one CO2 molecule on free-standing monolayer 1H-MoS2 with a hole of one ring (three Mo and three S columns), chemisorbed
functional: r²SCAN+rVV10
remark: one such state, which may not be the lowest
l_max of the C-O bonds in the molecule: 1.369 Å
maximum displacement of the membrane atoms: 0.19 Å
total m_spin: 0.00 μ_B